Simulation summary

We ran RPBE//r2SCAN+rVV10 on the reaction Ga* + 3 F* + 3 Hhfac(g) → Ga vacancy + Ga(hfac)3(g) + 3 HF(g) at a top Ga atom (originally bonded to 3 F and 2 O) on fluorinated β-Ga2O3 (010) surface with an F coverage of 11.6 nm⁻² (1.37 nm² cell) (remark: r2SCAN+rVV10 missed its lab check on which materials etch; the surface is metastable, as it has a lower form) and found that its net reaction energy per atom removed is 1.84 eV.
We ran harmonic transition-state theory on r2SCAN+rVV10//rev-vdW-DF2 on the fragmentation of surface-bound SiHOCH(CH2N(CH3)2)(CH3) into SiH and 1-dimethylamino-2-propanolate (dmap) adsorbates on δ-Ni2Si(100) with nickel termination (lattice constants b < a < c) (dmap: 1-dimethylamino-2-propoxide) (remark: the same calculation in rev-vdW-DF2 missed its lab check on barriers) and found that its log10 of the forward rate coefficient in s⁻¹ at 200 °C is 4.6, its log10 of the forward rate coefficient in s⁻¹ at 300 °C is 6.0, its log10 of the forward rate coefficient in s⁻¹ at 400 °C is 7.0 and its 300 °C reverse rate constant per site at unit coverages, log10(k/s⁻¹) is 5.9.
When the etch step (*Ge)3GeH + HF(g) + HF(g) → (*Ge)3GeF + HF(g) + H2(g) (HF replacing H, with a second HF as the proton's relay) on Ge(111) surface with each topmost Ge atom bonded to one H atom (1.25 nm² cell) is calculated with HSE06-D3(BJ)//r2SCAN+rVV10 (remark: r2SCAN+rVV10 missed its lab check on barriers), the energy barrier from the adsorbed reactants to the transition state is 1.41 eV, the ΔE_TS vs. isolated reactants is 0.93 eV and the reverse barrier height measured from the adsorbed product state is 1.63 eV.
When a P atom (bonded to 3 H, and to Al of the surface) of intact adsorbed PH3 on amorphous Al2O3 surface at a coverage of 7.2 F atoms per nm² (coverage 0.90 per nm²) is calculated with r2SCAN ΔSCF on r2SCAN+rVV10 geometries (remark: its lab check passed, but had no case like this; one small patch, and a learned potential made the glass; the surface is metastable, as it has a lower form), the P 2p3/2 XPS peak position on a binding-energy scale zeroed at the adsorbate-free surface's vacuum level and calibrated with one measured line is 138.41 eV.
When the gas-phase dissociation WF3Cl2 → WF3Cl + Cl is calculated with CCSD(T)//ωB97X-D3(BJ) (remark: not checked against measurements; a ground state's spin is unsure), the dissociation energy at 0 K is 3.28 eV.
We ran optB88-vdW//r2SCAN+rVV10 on the reaction O-[C4H12NSi]* + HfCp2Me2 → O-Hf(C5H5)2Me* + [C4H12NSi]Me (HfCp2Me2 = bis(cyclopentadienyl)dimethylhafnium) at a full inhibitor layer of bis(dimethylamino)dimethylsilane (bound by SiMe2(NMe2)2 + H* → SiC4H12N* + C2H7N; 1.7 per nm²) on amorphous HfO2 surface with an OH density of 6.7 nm⁻² (1.19 nm² cell) (remark: not checked against measurements; a higher saddle may lie on the way; from a constrained structure, not a true saddle; one patch of a glass that a learned potential made) and found that its saddle-point energy relative to the isolated reactants is 2.56 eV and its E_a from the adsorbed state is 3.38 eV.
We ran RPBE on a 5-atom Ir cluster on Co(0001) (lowest heaped or upright form) and found that its minimum Ir–Ir distance within the cluster is 2.50 Å, its distance to the nearest surface Co atom is 2.45 Å, its Bader charge transfer from the cluster to the support (positive when the cluster loses electrons) is -0.95 e, its net spin magnetisation of the cluster by Hirshfeld partitioning is 2.3 μB and its energy to detach the cluster from the support with its shape held frozen (positive if bound) is 10.17 eV.
We ran ωB97M-V/SMD//B3LYP-D4 with no outer waters on aqueous [MoO3(H2SiO4)]²⁻ (tetrahedral, singlet, ligand bound by 1 O, protonated at O ×2; ligand, in any protonation state: silicate) and found that its energy of the highest occupied molecular orbital is -9.618 eV, its lowest unoccupied MO energy (orbital may be spatially diffuse) is 0.773 eV, its ΔE_solv (continuum model) is -842.0 kJ mol⁻¹ and its μ about the COM is 3.72 D.